Within DFT (r2SCAN), SiGe (F-43m) with Sb on 6.25% of the Si sites (1.5×10²¹ cm⁻³) (ordered alloy, periodic array of neutral dopants, at the undoped r2SCAN lattice, no spin-orbit coupling) (remark: not checked against measurements; the sampled k-points may miss some valleys) is found to have a Fermi level position above the CBM (pristine host, same electron density, compensating jellium) of 0.361 eV.

a shorted capacitor of wurtzite AlN (0001) between Ti(0001) electrodes (8 cation planes thick, hcp Ti strained to fit the film, single domain) was studied in self-consistent HSE06 on r²SCAN+rVV10 geometries (remark: the same calculation in HSE06 missed its lab check; the electrode is strained by up to 5.9%; an interface reacted; a hybrid is unreliable in the metal), where its electron Schottky barrier height with polarization pointing away from the interface equals 2.37 eV, its n-type SBH (polarization into the interface) equals 3.49 eV, its hole Schottky barrier height with polarization pointing away from the interface equals 3.33 eV and its Φ$_p$ (P pointing toward the interface) equals 2.21 eV.

Within a collision-limit estimate on r²SCAN-D4//PBE0-D3(BJ), the gas-phase reaction Ir(thd)(chd) → Ir(thd) + chd (chd: 1,3-cyclohexadiene, thd: 2,2,6,6-tetramethyl-3,5-heptanedionato) (remark: not checked against measurements) is found to have a maximum possible log10 k∞ at 200 °C, k∞ in s⁻¹ of -25.3, a maximum possible log10 k∞ at 300 °C, k∞ in s⁻¹ of -17.4 and a maximum possible log10 k∞ at 400 °C, k∞ in s⁻¹ of -11.8.

trigonal SiO$_2$ (space group P3$_1$21) (trigonal α-quartz lattice, (01-11)[2-1-10] shear loading, other strains unconstrained) was studied in DFT (PBEsol) (remark: not checked against measurements; the indices depend on the axes' setting, which may be turned 180° about c from the usual one), where its engineering shear strain at peak shear stress equals 28 %.

electron-impact ion-pair formation from gas-phase NCl$_2$Br giving NCl$_2$⁺ and Br⁻ was studied in PBE0-D3(BJ)//ωB97X-D3(BJ) (remark: not checked against measurements), where its 0 K thermochemical limit for the reaction equals 7.77 eV.

The ligand transfer O* + Hacnac → O-H* + acnac* (acnac = 4-iminopent-2-en-2-olate), which hands acnac to a top Zn atom (originally bonded to 3 O) on clean (10-10)-oriented slab of wurtzite ZnO (surface area of 1.34 nm² per cell) was studied in HSE06-D3(BJ)//r²SCAN+rVV10 (remark: not checked against measurements), where its energy of adsorption before the reaction step (negative if bound) equals -1.75 eV, its reaction energy referenced to the separated reactants equals -1.65 eV and its reaction energy (from the separated reactants to the product, in the surface's lowest form found) equals -2.12 eV.

Within PBEsol in Quantum ESPRESSO on r²SCAN+rVV10 geometries, a shorted capacitor of polar (Pca21) ZrO2 (001) between N-ended MoN(0001) electrodes (8 cation planes thick, NiAs-type MoN strained to fit the film, abrupt single-domain model, polarization counted from cubic fluorite) (remark: the same calculation in HSE06 missed its lab check; the electrode is strained by up to 7.6%; an electrode reconstructed) is found to have an electron Schottky barrier height with polarization pointing away from the interface of 1.36 eV, an n-type SBH (polarization into the interface) of 2.78 eV, a hole Schottky barrier height with polarization pointing away from the interface of 2.51 eV and a Φ$_p$ (P pointing toward the interface) of 1.08 eV.

Within hybrid DFT (HSE06), Tc replacing Ga in IGZO (InGaZnO4) (space group P2/m) (with its cations ordered, in its lowest form at each charge) (remark: not checked against measurements) is found to have a ΔV$_{rel}$ (q = +1, E$_F$ = E$_V$) of 7.4 Å³ and a trace of the relaxation volume tensor for q = +1, E$_F$ at the CBM of 11.1 Å³.